Calculated properties

- Cu3VO4 (space group I-42m, #121): r²SCAN+U D_calc 5.52 g/cm³, energy relative to competing phases 60 meV/atom
- Ca3HgMo4O16 (space group P-4): HSE06 computed SOC-corrected band gap 3.48 eV
- MnFe4Co6Si (space group C2/m, #12): r²SCAN cell volume per atom 11.3 Å³/atom
- Ta2FeIrGeSb(122) surface (space group Pmn2_1, #31), non-spin-polarized: r²SCAN+rVV10 (remark: may be polar) specific surface energy 2.66 J m-2
- rock salt CrN: HSE06 computed minimum vertical gap between the valence and conduction bands 1.88 eV
- Ga2AlIrO6(20-1) surface (space group P2_1/m, #11): r²SCAN specific surface energy 0.98 J m-2
- MgRh2Ga (space group Fm-3m, #225): r²SCAN compression modulus 175 GPa
- Ni3CoO4 (space group Pm-3m, #221): r²SCAN+U cell volume per atom 9.3 Å³/atom
- Ra2P (space group R-3m, #166): r²SCAN+D4 compression modulus 12 GPa
- CuHg2BS4 (space group I-4, #82): the study of doping limits (r²SCAN, against HSE06's band edges) n-type doping limit below the CBM 0.46 eV, p-type Fermi-level pinning energy above the valence-band maximum 0.12 eV
- CrB-type ZrAl (space group Cmcm), (001) surface: r²SCAN vacuum work function 3.83 eV
- Ca4ScGaAl2O10 (space group P2_1/c, #14), ion: H, by: interstitial, directions: 1: HSE06 (on a learned potential's structures, which DFT didn't relax again where its forces were small, with any size correction from that potential's own relaxations, and in HSE06's lattice) lowest barrier to long-range interstitial H migration with the HSE06 hybrid functional 0.75 eV